Formula & Symmetry & System & Theory & Near-Fermi-level density of states (DOS, window half-width ≈ 0.4 eV) [states/eV per atom] \\
\hline
Rh2NiInB & P4/mmm & neutral In-on-Rh antisite, 30-atom cell & TM & 0.435 \\